Simulation summary

[r2SCAN ΔSCF on r2SCAN+rVV10 geometries] amorphous SiO2 with 4.1 Si-CH3 per nm², C atom (bonded to 3 H and C; C-C 1.51 Å) of intact adsorbed AlMe2(OiPr), coverage 0.69 per nm² (remark: its lab check passed, but had no case like this; one small patch, and a learned potential made the glass): core-level C 1s binding energy (from the vacuum level of the adsorbate-free surface, calibrated to one measured line) = 290.18 eV